VWS2Se2 (P-3m1) by rVV10 => elastic stiffness constant C<sub>13</sub> 12.42 GPa, elastic stiffness constant C<sub>33</sub> 57.28 GPa, elastic stiffness constant C<sub>44</sub> 11.40 GPa, largest atomic spin magnetic moment 0.767 Bohr magnetons, polycrystalline Poisson's ratio ν (Hill average) 0.256
ZrBaP<sub>2</sub> (No. 166) by DFT-PBEsol => elastic stiffness constant C<sub>13</sub> 56.53 GPa, elastic stiffness constant C<sub>33</sub> 153.1 GPa, elastic stiffness constant C<sub>44</sub> 63.08 GPa, polycrystalline Poisson's ratio ν (Hill average) 0.256, polycrystalline P-wave velocity 5.189 km/s, shear sound speed (polycrystalline) 2.971 km/s
NbRh2Co (P4/mmm) by hybrid DFT (HSE06) => elastic stiffness constant C<sub>13</sub> 198.1 GPa, elastic stiffness constant C<sub>33</sub> 455.0 GPa, elastic stiffness constant C<sub>44</sub> 187.2 GPa, polycrystalline Poisson's ratio ν (Hill average) 0.256, polycrystalline P-wave velocity 6.661 km/s, shear sound speed (polycrystalline) 3.814 km/s
HfCdN<sub>2</sub> (No. 156) by DFT-PBEsol => elastic stiffness constant C<sub>13</sub> 103.5 GPa, elastic stiffness constant C<sub>33</sub> 347.5 GPa, elastic stiffness constant C<sub>44</sub> 26.10 GPa, polycrystalline Poisson's ratio ν (Hill average) 0.346, polycrystalline P-wave velocity 5.208 km/s, shear sound speed (polycrystalline) 2.529 km/s
W<sub>3</sub>VS<sub>7</sub>Te (No. 156) by rVV10 => elastic stiffness constant C<sub>13</sub> 13.22 GPa, elastic stiffness constant C<sub>33</sub> 56.92 GPa, elastic stiffness constant C<sub>44</sub> 12.54 GPa, largest atomic spin magnetic moment 0.786 Bohr magnetons, polycrystalline Poisson's ratio ν (Hill average) 0.244
NiRu<sub>2</sub>Mo (No. 123) by DFT (r2SCAN) => elastic stiffness constant C<sub>13</sub> 242.2 GPa, elastic stiffness constant C<sub>33</sub> 417.6 GPa, elastic stiffness constant C<sub>44</sub> 191.7 GPa, polycrystalline Poisson's ratio ν (Hill average) 0.282, polycrystalline P-wave velocity 6.683 km/s, shear sound speed (polycrystalline) 3.684 km/s
Ca<sub>6</sub>SO<sub>2</sub>I<sub>6</sub> (No. 162) by r²SCAN+D3(BJ) => elastic stiffness constant C<sub>13</sub> 8.64 GPa, elastic stiffness constant C<sub>33</sub> 34.15 GPa, elastic stiffness constant C<sub>44</sub> 6.81 GPa, polycrystalline Poisson's ratio ν (Hill average) 0.327
ZnAs2Te (R3m) by PBEsol+D3 => elastic stiffness constant C<sub>13</sub> 37.48 GPa, elastic stiffness constant C<sub>33</sub> 110.0 GPa, elastic stiffness constant C<sub>44</sub> 20.04 GPa, polycrystalline Poisson's ratio ν (Hill average) 0.326
SnKS<sub>2</sub> (No. 166) by DFT (LDA) => elastic stiffness constant C<sub>13</sub> 33.86 GPa, elastic stiffness constant C<sub>33</sub> 78.10 GPa, elastic stiffness constant C<sub>44</sub> 29.83 GPa, polycrystalline Poisson's ratio ν (Hill average) 0.315, polycrystalline P-wave velocity 4.268 km/s, shear sound speed (polycrystalline) 2.220 km/s
WC2 (R-3m) by HSE03 => elastic stiffness constant C<sub>13</sub> 271.0 GPa, elastic stiffness constant C<sub>33</sub> 652.5 GPa, elastic stiffness constant C<sub>44</sub> 91.60 GPa, polycrystalline Poisson's ratio ν (Hill average) 0.316, polycrystalline P-wave velocity 6.866 km/s, shear sound speed (polycrystalline) 3.563 km/s
Sr<sub>5</sub>Se<sub>4</sub>Te (No. 87) by SOGGA => elastic stiffness constant C<sub>13</sub> 13.03 GPa, elastic stiffness constant C<sub>33</sub> 103.2 GPa, elastic stiffness constant C<sub>44</sub> 19.13 GPa, polycrystalline Poisson's ratio ν (Hill average) 0.240, polycrystalline P-wave velocity 4.102 km/s, shear sound speed (polycrystalline) 2.400 km/s
beta-molybdenum digermanide (No. 139) by DFT (LDA) => elastic stiffness constant C<sub>13</sub> 89.21 GPa, elastic stiffness constant C<sub>33</sub> 376.9 GPa, elastic stiffness constant C<sub>44</sub> 155.3 GPa, polycrystalline Poisson's ratio ν (Hill average) 0.185, polycrystalline P-wave velocity 6.430 km/s, shear sound speed (polycrystalline) 3.995 km/s
CaAgAs (P-6m2) by DFT (LDA) => elastic stiffness constant C<sub>13</sub> 25.32 GPa, elastic stiffness constant C<sub>33</sub> 80.38 GPa, elastic stiffness constant C<sub>44</sub> 21.86 GPa, polycrystalline Poisson's ratio ν (Hill average) 0.306, polycrystalline P-wave velocity 4.309 km/s, shear sound speed (polycrystalline) 2.276 km/s
TiCoIrAl (P4222) by DFT-PBEsol => elastic stiffness constant C<sub>13</sub> 172.1 GPa, elastic stiffness constant C<sub>33</sub> 285.2 GPa, elastic stiffness constant C<sub>44</sub> 118.5 GPa, largest atomic spin magnetic moment 0.914 Bohr magnetons, polycrystalline Poisson's ratio ν (Hill average) 0.317, polycrystalline P-wave velocity 5.651 km/s
Ni2TaAl (P4/mmm) by DFT (r2SCAN) => elastic stiffness constant C<sub>13</sub> 159.6 GPa, elastic stiffness constant C<sub>33</sub> 288.5 GPa, elastic stiffness constant C<sub>44</sub> 132.7 GPa, polycrystalline Poisson's ratio ν (Hill average) 0.316, polycrystalline P-wave velocity 5.451 km/s, shear sound speed (polycrystalline) 2.826 km/s
Rh3Ni5 (I-4m2) by DFT-PBEsol => elastic stiffness constant C<sub>13</sub> 192.5 GPa, elastic stiffness constant C<sub>33</sub> 349.9 GPa, elastic stiffness constant C<sub>44</sub> 147.0 GPa, largest atomic spin magnetic moment 0.638 Bohr magnetons, polycrystalline Poisson's ratio ν (Hill average) 0.303, polycrystalline P-wave velocity 6.025 km/s
CaLi2SiTe4 (I-42m) by DFT-PBEsol => elastic stiffness constant C<sub>13</sub> 22.00 GPa, elastic stiffness constant C<sub>33</sub> 40.99 GPa, elastic stiffness constant C<sub>44</sub> 12.04 GPa, polycrystalline Poisson's ratio ν (Hill average) 0.343, polycrystalline P-wave velocity 3.082 km/s, shear sound speed (polycrystalline) 1.505 km/s
InCo<sub>2</sub>Mg (No. 123) by DFT-PBEsol => elastic stiffness constant C<sub>13</sub> 104.0 GPa, elastic stiffness constant C<sub>33</sub> 197.6 GPa, elastic stiffness constant C<sub>44</sub> 103.3 GPa, polycrystalline Poisson's ratio ν (Hill average) 0.261, polycrystalline P-wave velocity 5.530 km/s, shear sound speed (polycrystalline) 3.145 km/s
Ag<sub>3</sub>ZnCu<sub>2</sub>Gd<sub>6</sub> (No. 107) by DFT-PBEsol => elastic stiffness constant C<sub>13</sub> 58.21 GPa, elastic stiffness constant C<sub>33</sub> 89.88 GPa, elastic stiffness constant C<sub>44</sub> 36.69 GPa, largest atomic spin magnetic moment 7.094 Bohr magnetons, polycrystalline Poisson's ratio ν (Hill average) 0.329, polycrystalline P-wave velocity 3.375 km/s
Al<sub>4</sub>AgCo<sub>3</sub> (No. 156) by rVV10 => elastic stiffness constant C<sub>13</sub> 67.81 GPa, elastic stiffness constant C<sub>33</sub> 215.2 GPa, elastic stiffness constant C<sub>44</sub> 32.00 GPa, largest atomic spin magnetic moment 1.388 Bohr magnetons, polycrystalline Poisson's ratio ν (Hill average) 0.354, polycrystalline P-wave velocity 5.337 km/s
CrPt5 (P4/mmm) by DFT-PBEsol => elastic stiffness constant C<sub>13</sub> 217.8 GPa, elastic stiffness constant C<sub>33</sub> 402.0 GPa, elastic stiffness constant C<sub>44</sub> 90.82 GPa, largest atomic spin magnetic moment 0.410 Bohr magnetons, magnetocrystalline anisotropy energy E<sub>MCA</sub> (positive favors an easy axis) -0.006 meV/atom, uniaxial magnetocrystalline anisotropy constant K<sub>u</sub> (positive for easy axis) -0.068 MJ/m³
KIrSe2 (R-3m), on the lattice of KIrS2 by DFT (r2SCAN) => elastic stiffness constant C<sub>13</sub> 86.67 GPa, elastic stiffness constant C<sub>33</sub> 116.5 GPa, elastic stiffness constant C<sub>44</sub> 59.87 GPa, polycrystalline Poisson's ratio ν (Hill average) 0.323, polycrystalline P-wave velocity 4.672 km/s, shear sound speed (polycrystalline) 2.390 km/s
YbAu2 (P6/mmm) by DFT (r2SCAN) => elastic stiffness constant C<sub>13</sub> 40.45 GPa, elastic stiffness constant C<sub>33</sub> 73.94 GPa, elastic stiffness constant C<sub>44</sub> 20.58 GPa, polycrystalline Poisson's ratio ν (Hill average) 0.411
Mg3Zn4Se7 (R3m) by DFT (r2SCAN) => elastic stiffness constant C<sub>13</sub> 35.11 GPa, elastic stiffness constant C<sub>33</sub> 105.3 GPa, elastic stiffness constant C<sub>44</sub> 18.70 GPa, polycrystalline Poisson's ratio ν (Hill average) 0.323, polycrystalline P-wave velocity 4.505 km/s, shear sound speed (polycrystalline) 2.304 km/s